Relaxed structures from a DFT study of a free-standing (101) film of 6 cation layers cut from tetragonal (P42/nmc) Hf0.5Zr0.5O2; indexed on a 3.6 × 3.6 × 5.2 Å cell, Hf and Zr in alternate planes, with 2 H2O taken up on each face, doped with 1 Ge for Hf per 45 Å² cell

They can include metastable forms, forms that only their symmetry keeps from distorting, and reference structures, such as a clean host or a free molecule. Many lattices were held, and may come from another functional. Learned potentials proposed many of the starting structures, and made any amorphous part.

A film (1 Ge, 8 H, 11 Hf, 52 O and 12 Zr atoms), relaxed in r2SCAN+rVV10:
84
Lattice="7.1594 0 0 3.5797 6.2971 0 0 0 34.1" pbc="T T F"
H 1.826 2.326 7.017
H 5.408 2.358 7.009
O 1.83 1.453 7.414
O 5.412 1.473 7.382
H 0.057 0.09 7.65
H 3.586 0.09 7.65
O 3.604 6.198 8.597
O 7.209 6.199 8.597
O 5.404 3.661 8.997
O 8.983 3.655 9.015
Zr 1.825 1.374 9.42
Zr 5.404 1.369 9.381
Hf 3.615 4.394 9.703
Hf 7.191 4.394 9.703
O 3.622 2.172 10.103
O 7.186 2.171 10.105
O 5.405 5.812 10.476
O 8.984 5.819 10.477
O 3.618 4.313 11.696
O 7.19 4.313 11.696
O 1.826 1.66 12.011
O 5.402 1.654 12.039
Zr 5.404 5.666 12.539
Zr 8.985 5.68 12.534
Hf 7.194 2.449 12.63
Hf 3.613 2.451 12.628
O 3.61 0.2 13.166
O 7.198 0.205 13.154
O 5.406 3.801 13.485
O 8.982 3.799 13.468
O 3.609 2.327 14.657
O 7.2 2.325 14.662
O 5.399 5.943 14.971
O 8.988 5.946 14.958
Zr 8.981 3.641 15.514
Zr 5.405 3.65 15.545
Hf 3.614 0.463 15.561
Hf 7.194 0.465 15.576
O 3.604 4.489 16.142
O 7.202 4.504 16.126
O 1.828 1.772 16.433
O 5.402 1.761 16.428
O 3.603 0.314 17.615
O 7.212 0.31 17.619
O 5.416 3.943 17.914
O 8.967 3.892 17.925
Zr 1.832 1.639 18.49
Zr 5.384 1.586 18.482
Hf 3.592 4.733 18.52
Hf 7.213 4.758 18.533
O 3.631 2.495 19.052
O 7.162 2.46 19.106
O 5.423 6.014 19.384
O 8.98 6.044 19.378
O 3.478 4.583 20.573
O 7.355 4.574 20.605
O 1.846 1.961 20.837
O 5.359 1.79 20.883
Hf 7.141 2.673 21.371
Zr 5.375 5.9 21.383
Hf 3.635 2.73 21.546
Zr 8.999 5.888 21.531
O 7.267 0.482 22.005
O 3.51 0.396 22.106
O 5.354 4.041 22.162
O 9.184 3.975 22.594
O 6.942 2.61 23.367
O 4.062 2.413 23.527
O 5.464 0.125 23.754
O 5.296 5.905 24.063
Zr 5.454 3.802 24.25
Hf 3.544 0.574 24.373
Ge 8.925 3.771 24.359
Zr 7.21 0.888 24.475
O 1.821 2.055 24.798
O 7.452 4.681 24.785
O 3.327 4.277 25.145
O 5.974 2.361 25.669
H 3.296 5.044 25.836
H 5.242 1.903 26.155
O 3.917 0.899 26.321
O 7.192 0.068 26.376
H 3.226 1.301 26.854
H 6.67 0.436 27.091

A film (1 Ge, 8 H, 11 Hf, 52 O and 12 Zr atoms), relaxed in r2SCAN+rVV10:
84
Lattice="7.1594 0 0 3.5797 6.2971 0 0 0 34" pbc="T T F"
H 1.838 2.327 7.016
H 5.417 2.365 7.008
O 1.84 1.455 7.416
O 5.42 1.479 7.378
H 0.076 0.095 7.648
H 3.594 0.095 7.649
O 3.613 6.202 8.595
O 7.222 6.203 8.596
O 5.417 3.666 8.994
O 8.998 3.658 9.015
Zr 1.838 1.379 9.422
Zr 5.418 1.372 9.376
Hf 3.63 4.399 9.701
Hf 7.206 4.398 9.701
O 3.637 2.176 10.103
O 7.199 2.176 10.103
O 5.416 5.816 10.474
O 8.997 5.823 10.475
O 3.631 4.318 11.695
O 7.203 4.317 11.693
O 1.839 1.665 12.007
O 5.416 1.657 12.039
Zr 5.417 5.669 12.538
Zr 8.998 5.684 12.532
Hf 3.628 2.455 12.625
Hf 7.208 2.453 12.628
O 3.623 0.205 13.163
O 7.212 0.209 13.153
O 5.419 3.805 13.482
O 8.993 3.803 13.465
O 3.62 2.331 14.654
O 7.211 2.329 14.66
O 5.414 5.947 14.969
O 9.001 5.948 14.955
Zr 8.996 3.644 15.511
Zr 5.42 3.651 15.543
Hf 3.629 0.468 15.557
Hf 7.207 0.468 15.573
O 3.619 4.493 16.136
O 7.217 4.505 16.128
O 1.836 1.774 16.43
O 5.413 1.764 16.425
O 3.616 0.319 17.61
O 7.212 0.312 17.617
O 5.429 3.941 17.908
O 8.987 3.898 17.92
Zr 1.852 1.643 18.485
Zr 5.405 1.588 18.484
Hf 3.612 4.735 18.515
Hf 7.228 4.76 18.521
O 3.648 2.495 19.056
O 7.185 2.467 19.097
O 5.426 6.014 19.367
O 8.978 6.048 19.386
O 3.488 4.589 20.566
O 7.337 4.581 20.598
O 1.863 1.946 20.829
O 5.395 1.803 20.887
Hf 7.181 2.689 21.373
Zr 5.404 5.898 21.366
Hf 3.657 2.73 21.545
Zr 9.018 5.883 21.535
O 7.296 0.465 22.048
O 3.531 0.392 22.099
O 5.332 4.066 22.188
O 9.158 3.956 22.572
O 6.911 2.596 23.346
O 4.069 2.395 23.516
O 5.469 0.121 23.749
O 5.326 5.937 24.098
Zr 5.421 3.82 24.271
Hf 3.56 0.576 24.378
Zr 7.224 0.898 24.395
Ge 8.999 3.811 24.377
O 1.82 2.076 24.808
O 7.47 4.677 24.765
O 3.387 4.367 25.068
O 6.001 2.339 25.653
H 5.258 1.904 26.14
H 3.387 5.38 26.106
O 3.963 0.876 26.342
O 7.127 0.044 26.476
H 3.279 1.284 26.88
H 6.358 0.313 26.992

A film (1 Ge, 8 H, 11 Hf, 52 O and 12 Zr atoms), relaxed in r2SCAN+rVV10:
84
Lattice="7.1594 0 0 3.5797 6.2971 0 0 0 34.3" pbc="T T F"
H 1.821 2.312 6.999
H 5.405 2.3 6.994
O 1.828 1.431 7.379
O 5.411 1.423 7.385
H 3.623 0.054 7.632
H 7.188 0.055 7.635
O 3.619 6.163 8.582
O 7.193 6.163 8.58
O 5.41 3.62 8.99
O 8.988 3.623 8.988
Zr 1.83 1.335 9.38
Zr 5.41 1.337 9.387
Hf 3.62 4.357 9.685
Hf 7.199 4.359 9.687
O 3.618 2.137 10.083
O 7.2 2.135 10.091
O 5.408 5.78 10.458
O 8.983 5.779 10.458
O 3.619 4.276 11.677
O 7.195 4.277 11.679
O 1.832 1.62 12.009
O 5.405 1.622 12.004
Zr 5.407 5.639 12.517
Zr 8.987 5.64 12.516
Hf 3.619 2.415 12.615
Hf 7.199 2.41 12.607
O 3.619 0.164 13.146
O 7.196 0.17 13.131
O 5.403 3.764 13.459
O 8.99 3.766 13.453
O 3.615 2.288 14.644
O 7.202 2.288 14.638
O 5.399 5.913 14.945
O 8.994 5.91 14.951
Zr 5.408 3.615 15.507
Zr 8.983 3.614 15.502
Hf 3.616 0.421 15.553
Hf 7.198 0.434 15.561
O 3.616 4.451 16.131
O 7.195 4.467 16.09
O 1.824 1.739 16.416
O 5.416 1.739 16.415
O 3.61 0.27 17.595
O 7.215 0.274 17.604
O 5.422 3.902 17.918
O 8.966 3.887 17.893
Zr 1.825 1.604 18.462
Zr 5.399 1.605 18.467
Hf 3.601 4.695 18.492
Hf 7.207 4.72 18.536
O 3.61 2.464 19.004
O 7.194 2.428 19.097
O 5.436 6.01 19.392
O 8.978 6.028 19.355
O 3.507 4.535 20.548
O 7.321 4.537 20.589
O 5.351 1.873 20.847
O 1.869 1.941 20.919
Zr 5.399 5.946 21.406
Zr 9.006 5.87 21.397
Hf 7.152 2.654 21.493
Hf 3.641 2.74 21.555
O 7.202 0.473 21.834
O 3.615 0.383 22.096
O 5.372 4.097 22.261
O 9.08 4.018 22.572
O 3.984 2.457 23.549
O 6.866 2.47 23.468
O 5.34 6.225 23.939
O 9.112 6.288 23.929
Hf 3.63 0.622 24.332
Zr 5.401 3.905 24.307
Ge 9.039 4.295 24.353
Zr 7.242 0.88 24.753
O 7.333 4.793 24.759
O 3.521 4.654 24.993
O 1.673 2.591 25.088
O 5.753 2.348 25.705
H 2.329 2.42 25.794
O 3.488 1.058 26.299
H 5.113 2.057 26.376
O 0.517 0.571 26.677
H 2.825 0.632 26.857
H 7.531 1.282 27.306

A film (1 Ge, 8 H, 11 Hf, 52 O and 12 Zr atoms), relaxed in r2SCAN+rVV10:
84
Lattice="7.1594 0 0 3.5797 6.2971 0 0 0 34" pbc="T T F"
H 1.847 2.361 7.022
H 5.425 2.383 7.02
O 1.848 1.487 7.417
O 5.427 1.499 7.394
H 3.618 0.123 7.657
H 7.225 0.122 7.655
O 3.624 6.229 8.603
O 7.226 6.229 8.604
O 5.424 3.689 9.005
O 9.004 3.685 9.017
Zr 1.845 1.404 9.421
Zr 5.424 1.396 9.395
Hf 3.634 4.425 9.707
Hf 7.213 4.424 9.706
O 3.64 2.202 10.112
O 7.208 2.201 10.112
O 5.423 5.84 10.475
O 9.006 5.847 10.485
O 3.635 4.344 11.701
O 7.214 4.344 11.698
O 1.845 1.686 12.015
O 5.424 1.676 12.038
Zr 5.424 5.692 12.534
Zr 9.005 5.707 12.55
Hf 3.636 2.477 12.628
Hf 7.212 2.478 12.63
O 3.624 0.229 13.171
O 7.225 0.233 13.165
O 5.429 3.831 13.475
O 9 3.815 13.468
O 3.664 2.354 14.658
O 7.186 2.353 14.665
O 9.007 5.99 14.944
O 5.421 5.939 14.971
Zr 5.426 3.676 15.541
Zr 9.001 3.653 15.511
Hf 3.62 0.485 15.563
Hf 7.228 0.485 15.569
O 3.604 4.525 16.129
O 7.243 4.536 16.12
O 5.42 1.749 16.441
O 1.851 1.796 16.389
O 0.201 0.327 17.633
O 3.491 0.329 17.634
O 5.431 4.013 17.843
O 8.995 3.84 17.928
Zr 1.854 1.619 18.503
Zr 5.409 1.61 18.459
Hf 3.609 4.74 18.49
Hf 7.239 4.752 18.52
O 3.718 2.516 19.059
O 7.127 2.494 19.065
O 8.992 6.063 19.253
O 5.443 5.938 19.589
O 7.519 4.549 20.538
O 3.344 4.57 20.494
O 1.872 2.042 20.64
O 5.383 1.709 20.967
Zr 7.227 2.684 21.328
Hf 3.62 2.746 21.413
Zr 9.021 5.825 21.418
Ge 5.359 5.868 21.382
O 0.286 0.416 21.905
O 5.338 4.177 22.018
O 3.276 0.297 22.067
O 9.144 3.9 22.419
O 3.987 2.405 23.428
O 6.985 2.646 23.354
O 9.02 6.249 23.683
O 5.097 5.859 24.116
Zr 5.358 3.815 24.221
Hf 3.371 0.53 24.322
Zr 8.879 3.815 24.372
Hf 7.132 0.888 24.474
O 7.201 4.768 24.847
O 1.789 1.889 24.882
O 3.521 4.09 25.38
O 5.96 2.343 25.587
H 3.525 4.937 25.965
H 5.208 1.891 26.066
O 3.967 0.901 26.232
O 7.021 0.052 26.332
H 3.301 1.351 26.76
H 6.374 0.34 26.98

A film (1 Ge, 8 H, 11 Hf, 52 O and 12 Zr atoms), relaxed in r2SCAN+rVV10:
84
Lattice="7.1594 0 0 3.5797 6.2971 0 0 0 33.8" pbc="T T F"
H 1.857 2.383 7.015
H 5.434 2.409 7.008
O 1.845 1.509 7.41
O 5.424 1.523 7.379
H 3.618 0.148 7.645
H 7.235 0.146 7.643
O 3.626 6.253 8.591
O 7.231 6.253 8.592
O 5.429 3.712 8.991
O 9.01 3.707 9.006
Zr 1.848 1.426 9.415
Zr 5.428 1.417 9.379
Hf 3.64 4.447 9.695
Hf 7.219 4.446 9.694
O 3.647 2.224 10.102
O 7.211 2.224 10.101
O 5.426 5.859 10.462
O 9.009 5.869 10.471
O 3.638 4.365 11.689
O 7.22 4.365 11.685
O 1.85 1.706 11.996
O 5.429 1.692 12.027
Zr 5.429 5.708 12.522
Zr 9.009 5.726 12.537
Hf 3.641 2.496 12.611
Hf 7.216 2.497 12.615
O 3.626 0.249 13.157
O 7.232 0.252 13.153
O 5.434 3.847 13.458
O 9.004 3.829 13.452
O 3.672 2.371 14.642
O 7.187 2.37 14.651
O 9.012 6.005 14.923
O 5.428 5.949 14.956
Hf 3.625 0.501 15.544
Zr 5.432 3.688 15.527
Zr 9.008 3.664 15.494
Hf 7.234 0.498 15.55
O 3.607 4.54 16.109
O 7.253 4.549 16.109
O 1.857 1.806 16.365
O 5.422 1.758 16.426
O 0.21 0.338 17.614
O 3.491 0.341 17.617
O 5.436 4.026 17.818
O 9.005 3.843 17.908
Zr 5.415 1.614 18.445
Zr 1.861 1.626 18.482
Hf 3.616 4.751 18.472
Hf 7.247 4.759 18.488
O 3.726 2.527 19.044
O 7.133 2.507 19.035
O 8.996 6.062 19.224
O 5.438 5.942 19.575
O 3.353 4.583 20.476
O 7.521 4.557 20.511
O 1.876 2.038 20.617
O 5.4 1.704 20.934
Zr 7.235 2.697 21.293
Hf 3.629 2.749 21.392
Zr 9.018 5.816 21.399
Ge 5.366 5.861 21.369
O 0.304 0.414 21.938
O 3.288 0.286 22.042
O 5.338 4.172 22.003
O 9.161 3.896 22.394
O 6.997 2.64 23.303
O 4.004 2.375 23.39
O 9.025 6.252 23.646
O 5.136 5.864 24.091
Zr 5.341 3.813 24.225
Hf 3.401 0.508 24.3
Hf 7.164 0.891 24.329
Zr 8.942 3.791 24.367
O 7.228 4.748 24.819
O 1.804 1.86 24.885
O 3.539 4.131 25.289
O 6.011 2.301 25.531
H 5.267 1.864 26.026
H 3.468 5.281 26.055
O 4.049 0.842 26.22
O 6.963 0.013 26.314
H 6.104 0.17 26.736
H 3.399 1.26 26.792

A film (1 Ge, 8 H, 11 Hf, 52 O and 12 Zr atoms), relaxed in r2SCAN+rVV10:
84
Lattice="7.1594 0 0 3.5797 6.2971 0 0 0 33.9" pbc="T T F"
H 1.817 2.337 6.992
H 5.389 2.343 6.989
O 1.82 1.458 7.378
O 5.393 1.462 7.371
H 3.593 0.09 7.627
H 7.185 0.087 7.622
O 3.601 6.197 8.571
O 7.185 6.196 8.575
O 5.391 3.656 8.979
O 8.973 3.655 8.983
Zr 1.813 1.368 9.381
Zr 5.392 1.368 9.372
Hf 3.602 4.394 9.679
Hf 7.181 4.39 9.676
O 3.604 2.168 10.085
O 7.181 2.17 10.076
O 5.387 5.811 10.452
O 8.978 5.813 10.451
O 3.603 4.311 11.673
O 7.18 4.311 11.668
O 1.809 1.653 11.995
O 5.397 1.652 12
Zr 5.391 5.667 12.515
Zr 8.975 5.669 12.511
Hf 3.602 2.443 12.599
Hf 7.183 2.45 12.601
O 3.604 0.205 13.116
O 7.183 0.195 13.154
O 8.966 3.794 13.446
O 5.395 3.793 13.451
O 3.594 2.323 14.635
O 7.185 2.325 14.628
O 5.408 5.939 14.936
O 8.959 5.931 14.937
Hf 3.606 0.467 15.534
Hf 7.182 0.457 15.545
Zr 5.403 3.632 15.505
Zr 8.972 3.635 15.499
O 3.609 4.514 16.051
O 7.185 4.462 16.172
O 1.783 1.755 16.405
O 5.41 1.754 16.395
O 3.599 0.324 17.552
O 7.16 0.286 17.629
O 5.339 3.894 17.892
O 9.04 3.908 17.882
Zr 1.829 1.613 18.462
Zr 5.385 1.599 18.468
Hf 3.615 4.742 18.456
Hf 7.201 4.714 18.499
O 7.192 2.53 18.804
O 3.602 2.377 19.237
O 5.522 6.014 19.37
O 8.773 6.042 19.406
O 3.52 4.669 20.449
O 7.252 4.374 20.67
O 5.613 1.954 20.805
O 1.594 1.967 20.864
Ge 7.17 2.698 21.322
Zr 5.319 5.896 21.404
Hf 3.646 2.736 21.475
Zr 8.992 5.835 21.459
O 3.562 0.474 21.843
O 7.155 0.384 22.125
O 5.104 4.083 22.214
O 9.367 4.038 22.437
O 7.117 2.763 23.13
O 4.029 2.307 23.485
O 5.285 6.022 23.823
O 8.988 6.227 23.937
Hf 7.214 0.96 24.207
Zr 5.324 3.872 24.237
Zr 8.927 3.912 24.386
Hf 3.466 0.588 24.467
O 1.777 1.973 24.92
O 7.154 4.753 24.927
O 3.586 4.264 25.249
O 6.053 2.289 25.437
H 5.326 1.867 25.969
H 3.644 5.433 26.084
O 0.17 0.143 26.296
O 4.015 0.975 26.367
H 6.614 0.432 26.872
H 3.376 1.443 26.911

A film (1 Ge, 8 H, 11 Hf, 52 O and 12 Zr atoms), relaxed in r2SCAN+rVV10:
84
Lattice="7.1594 0 0 3.5797 6.2971 0 0 0 34" pbc="T T F"
H 1.827 2.29 7.024
H 5.408 2.49 7.01
O 5.407 1.583 7.326
O 1.826 1.455 7.495
H 0.181 0.159 7.675
H 3.477 0.158 7.675
O 7.269 6.247 8.596
O 10.706 6.247 8.595
O 5.409 3.734 8.98
O 8.987 3.691 9.052
Zr 5.408 1.414 9.312
Zr 1.829 1.452 9.517
Hf 3.618 4.455 9.707
Hf 7.199 4.455 9.708
O 3.657 2.23 10.12
O 7.159 2.229 10.123
O 5.408 5.851 10.476
O 8.987 5.889 10.478
O 3.588 4.374 11.703
O 7.227 4.373 11.704
O 1.831 1.749 11.96
O 5.406 1.666 12.085
Zr 5.408 5.694 12.536
Zr 8.99 5.748 12.54
Hf 3.635 2.504 12.632
Hf 7.181 2.5 12.631
O 3.576 0.267 13.164
O 7.241 0.27 13.154
O 5.406 3.853 13.436
O 8.989 3.802 13.483
O 3.766 2.37 14.684
O 7.048 2.368 14.681
O 8.993 6.064 14.882
O 5.406 5.889 14.982
Hf 3.6 0.486 15.539
Zr 8.989 3.673 15.49
Hf 7.22 0.491 15.564
Zr 5.412 3.667 15.563
O 3.53 4.551 16.12
O 7.287 4.556 16.109
O 1.82 1.819 16.288
O 5.42 1.693 16.656
O 3.359 0.329 17.55
O 0.325 0.304 17.568
O 5.411 4.103 17.68
O 8.995 3.766 18.035
Zr 1.842 1.566 18.416
Hf 3.638 4.764 18.428
Zr 7.187 4.783 18.445
Ge 5.379 1.599 18.461
O 3.881 2.445 19.015
O 6.895 2.403 19.042
O 8.984 6.211 19.11
O 5.454 5.936 19.413
O 7.486 4.544 20.502
O 3.432 4.63 20.467
O 1.822 1.97 20.624
O 5.321 1.675 21.017
Hf 7.089 2.646 21.282
Hf 3.604 2.728 21.414
Zr 5.312 5.869 21.397
Zr 8.961 5.877 21.436
O 7.241 0.533 21.974
O 5.381 3.956 22.023
O 3.461 0.318 22.091
O 9.242 3.956 22.41
O 7.099 2.696 23.337
O 3.99 2.382 23.443
O 5.15 5.855 23.835
O 9.026 6.187 23.783
Zr 5.379 3.773 24.194
Hf 3.414 0.521 24.337
Hf 7.181 0.891 24.375
Zr 8.881 3.826 24.351
O 1.83 1.869 24.862
O 7.172 4.751 24.886
O 3.56 4.116 25.332
O 5.99 2.272 25.525
H 3.606 4.967 25.918
H 5.245 1.81 26.019
O 3.998 0.9 26.247
O 0.112 0.063 26.251
H 3.342 1.377 26.764
H 6.798 0.447 26.99

A film (1 Ge, 8 H, 11 Hf, 52 O and 12 Zr atoms), relaxed in r2SCAN+rVV10:
84
Lattice="7.1594 0 0 3.5797 6.2971 0 0 0 34.2" pbc="T T F"
H 1.82 2.386 7.017
H 5.407 2.393 7.014
O 1.813 1.507 7.402
O 5.409 1.511 7.393
H 3.603 0.145 7.642
H 7.196 0.144 7.648
O 3.609 6.245 8.595
O 7.194 6.249 8.589
O 5.403 3.703 8.994
O 8.981 3.701 9
Zr 1.821 1.415 9.405
Zr 5.404 1.414 9.395
Hf 3.613 4.439 9.694
Hf 7.192 4.443 9.689
O 3.615 2.221 10.09
O 7.19 2.216 10.114
O 5.405 5.854 10.466
O 8.976 5.856 10.466
O 3.613 4.361 11.691
O 7.189 4.361 11.68
O 1.834 1.69 12.003
O 5.392 1.689 12.012
Zr 5.408 5.704 12.531
Zr 8.978 5.707 12.529
Hf 3.612 2.494 12.602
Hf 7.193 2.49 12.613
O 7.194 0.266 13.096
O 3.612 0.22 13.212
O 8.956 3.825 13.449
O 5.426 3.824 13.455
O 3.605 2.383 14.604
O 7.197 2.348 14.684
O 5.339 5.966 14.935
O 9.047 5.963 14.933
Hf 7.192 0.503 15.504
Zr 5.401 3.671 15.515
Zr 8.989 3.666 15.509
Hf 3.614 0.471 15.554
O 7.194 4.606 15.827
O 3.614 4.437 16.3
O 1.99 1.783 16.434
O 5.233 1.786 16.422
O 7.181 0.429 17.495
O 3.624 0.145 17.75
O 5.673 3.982 17.904
O 8.723 3.981 17.897
Zr 1.799 1.631 18.483
Zr 5.424 1.607 18.473
Hf 3.6 4.821 18.492
Ge 7.199 4.766 18.454
O 3.616 2.638 18.825
O 7.185 2.293 19.25
O 5.126 6.068 19.341
O 9.272 6.077 19.369
O 7.241 4.692 20.259
O 3.578 4.562 20.627
O 5.265 1.813 20.793
O 1.951 1.87 20.795
Hf 7.174 2.717 21.328
Zr 5.333 5.897 21.341
Zr 9.001 5.912 21.399
Hf 3.634 2.736 21.472
O 7.191 0.587 21.871
O 3.551 0.252 22.144
O 5.554 3.994 22.123
O 8.89 3.962 22.282
O 7.066 2.603 23.439
O 3.903 2.47 23.452
O 5.142 5.907 23.844
O 9.079 6.168 23.876
Zr 5.41 3.805 24.232
Hf 3.414 0.532 24.346
Zr 8.851 3.828 24.309
Hf 7.18 0.876 24.547
O 1.848 1.897 24.928
O 7.168 4.756 24.898
O 3.536 4.169 25.312
O 5.931 2.293 25.604
H 3.572 4.94 25.968
H 5.188 1.834 26.1
O 3.967 0.865 26.276
O 0.138 0.088 26.414
H 3.274 1.307 26.777
H 6.876 0.469 27.186

A film (1 Ge, 8 H, 11 Hf, 52 O and 12 Zr atoms), relaxed in r2SCAN+rVV10:
84
Lattice="7.1594 0 0 3.5797 6.2971 0 0 0 34.1" pbc="T T F"
H 5.372 2.289 7.035
H 1.802 2.429 7.009
O 1.799 1.528 7.345
O 5.373 1.443 7.487
H 3.737 0.119 7.685
H 7.017 0.116 7.679
O 3.618 6.217 8.609
O 7.134 6.216 8.614
O 5.378 3.655 9.034
O 8.961 3.703 9.013
Zr 1.8 1.379 9.333
Zr 5.38 1.415 9.507
Hf 3.609 4.422 9.725
Hf 7.151 4.416 9.722
O 3.553 2.2 10.126
O 7.206 2.2 10.118
O 8.96 5.792 10.498
O 5.369 5.86 10.46
O 3.728 4.33 11.735
O 7.021 4.328 11.726
O 5.382 1.748 11.933
O 1.8 1.585 12.084
Zr 8.965 5.672 12.52
Hf 3.573 2.448 12.621
Hf 7.19 2.453 12.634
Zr 5.379 5.687 12.573
O 3.675 0.225 13.151
O 7.086 0.232 13.156
O 8.945 3.837 13.367
O 5.387 3.69 13.71
O 3.33 2.301 14.609
O 7.434 2.291 14.622
O 5.374 6.089 14.742
O 8.979 5.81 15.126
Zr 3.555 0.465 15.5
Hf 7.211 0.47 15.513
Ge 5.389 3.638 15.517
Zr 8.959 3.575 15.48
O 3.857 4.408 16.088
O 6.915 4.425 16.074
O 5.397 1.968 16.236
O 1.804 1.682 16.477
O 3.736 0.314 17.55
O 7.075 0.295 17.543
O 8.947 3.985 17.695
O 5.406 3.85 18.179
Zr 5.353 1.643 18.418
Zr 1.802 1.594 18.487
Hf 3.575 4.729 18.457
Hf 7.199 4.764 18.49
O 3.515 2.507 19.007
O 7.21 2.407 19.083
O 8.988 6.037 19.345
O 5.475 6.058 19.356
O 7.394 4.523 20.521
O 3.587 4.631 20.505
O 5.291 1.837 20.738
O 1.82 1.918 20.937
Hf 7.061 2.675 21.333
Zr 5.284 5.941 21.429
Zr 8.934 5.877 21.4
Hf 3.601 2.78 21.483
O 7.116 0.545 21.975
O 3.539 0.292 22.115
O 5.412 4.016 22.126
O 9.284 4.085 22.45
O 7.142 2.743 23.382
O 4.05 2.391 23.455
O 5.163 5.966 23.811
O 9.045 6.232 24.011
Zr 5.396 3.851 24.24
Hf 3.437 0.592 24.399
Zr 8.869 3.933 24.397
Hf 7.199 0.957 24.458
O 1.87 1.972 24.911
O 7.134 4.808 24.945
O 3.584 4.194 25.344
O 6.008 2.342 25.585
H 3.656 5.033 25.945
H 5.262 1.879 26.077
O 0.249 0.126 26.322
O 3.998 0.969 26.312
H 3.328 1.443 26.813
H 6.98 0.506 27.091
